bare Ru(0001) slab, reaction HfCp(NMe2)3 → C11H22HfN3* + H* (by C-H scission; HfCp(NMe2)3 = (cyclopentadienyl)tris(dimethylamido)hafnium) at a full inhibitor layer of trimethylamine (bound by NMe3 → C3H8N* + ½ H2; 3.2 per nm²), less one molecule per cell,, cell footprint 1.57 nm²
functional: r²SCAN+rVV10
atoms-in-molecules (AIM) charge of the reacting Ru atom at the transition state: 0.05 e
atoms-in-molecules (AIM) charge of the reacting C atom at the transition state: 0.26 e
atoms-in-molecules (AIM) charge of the reacting H atom at the transition state: -0.08 e